Calculations on ordered PbZr0.5Ti0.5O3 in I4mm, tetragonal with HSE06 with spin-orbit coupling yield a spin splitting at the bottom of the conduction band with the HSE06 hybrid functional of 22 meV, a HSE06 k-linear spin-splitting coefficient at the CBM of 0.46 eV Å, a relative weight of the Rashba component in the HSE06 conduction-band-edge spin texture of 100 %, a fraction of the CBM spin texture along a single axis (HSE06) of 50 %, an overall proportion of CBM spin polarization along one axis from HSE06 of 50 % and a valley splitting at the valence band maximum (HSE06) of 0.000 meV.
With HSE06 with spin-orbit coupling, we obtain for CaPb7Zr4Ti4O24 in Fmm2, orthorhombic a spin splitting at the bottom of the conduction band with the HSE06 hybrid functional of 22 meV, a HSE06 k-linear spin-splitting coefficient at the CBM of 0.47 eV Å, a relative weight of the Rashba component in the HSE06 conduction-band-edge spin texture of 91 %, a fraction of the CBM spin texture along a single axis (HSE06) of 79 %, an overall proportion of CBM spin polarization along one axis from HSE06 of 79 % and a valley splitting at the valence band maximum (HSE06) of 0.000 meV.